Computed values

When a neutral C interstitial in TaFePt14 (P4/mmm) (32-atom cell, from the pure elements) is calculated with LDA (remark: doubtful: it includes the strain energy of another functional's geometry), the E_form is 1.5 eV.

When a neutral Mg vacancy (site 2 of 4) in tetragonal CuMg7O8 (P4/mmm, no. 123) (pure-element reservoirs, 64-atom supercell) is calculated with MACE-MPA-0 (machine-learned potential), the E_form is 5.6 eV.

We ran rev-vdW-DF2 on a neutral Zr antisite on the Ti site in trigonal C2Ti3Zr (P-3m1, no. 164) (pure-element reservoirs, 36-atom supercell) (remark: doubtful: it includes the strain energy of another functional's geometry) and found that its E_form is 0.2 eV.

When a neutral Te vacancy in monoclinic Ag3Te (C2/m, no. 12) (Te-rich limit, 32-atom supercell) is calculated with HSE (remark: doubtful: it includes the strain energy of another functional's geometry), the E_form is 0.7 eV.